Computed values

When TiPdPtGa (I-4m2) is calculated with r2SCAN, the mean Bader basin volume V$_{Bader}$ of Ti is 9.5 Å3, the mean Bader basin volume V$_{Bader}$ of Pd is 16.8 Å3, the mean Bader basin volume V$_{Bader}$ of Pt is 20.5 Å3 and the mean Bader basin volume V$_{Bader}$ of Ga is 12.9 Å3.